Calculated properties

Calculations on Sb on the Si site at the (101) twin boundary in MnP-type NiSi (one impurity atom per 1.01 nm²) with RPBE (remark: not checked against measurements) yield a solute binding energy at the most stable site relative to a substitutional site in bulk NiSi, negative if bound of -0.69 eV.